First-principles data

Crystal, Space group, Theory, Remark, Result, lab value
AgTi2Si, "P4/mmm, tetragonal", DFT (r2SCAN), -, crystal density 6.23 g/cc; energy relative to competing phases 266 meV per atom; atomisation energy per atom 4.50 eV/atom; D(E_F) 0.82 per eV per atom, -
InCs2IO6, "Fm-3m, cubic", r2SCAN+rVV10, -, formation energy -1.1 eV/atom, -
corundum-type Tl2O3, -, hybrid DFT (HSE06), -, calculated band gap E_g 0.0 eV, Tl2O3 (Ia-3): optical gap 1.6 eV
ZnYKO3, "P6_3mc, hexagonal", hybrid DFT (HSE06), -, calculated smallest direct gap 4.00 eV; crystal density 4.55 g/cc; energy relative to competing phases 28 meV per atom, -
alpha-AgK2F4, -, DFT (r2SCAN), the magnetic order is undecided, largest atom-resolved magnetic moment 0.57 μ_B; magnetization 0.09 T; ferromagnetic stabilization energy relative to the lowest competing magnetic order 0.0 meV per magnetic atom, -
NbYB4, "Cmmm, orthorhombic", DFT-PBE, -, magnetic moment 0.0 Bohr magnetons per atom, -
HfAlZnN3, "R3m, rhombohedral", DFT (r2SCAN), -, formation energy -1.3 eV/atom, -
AuTlTe, "Pmma, orthorhombic", rev-vdW-DF2, -, formation energy -0.2 eV/atom, -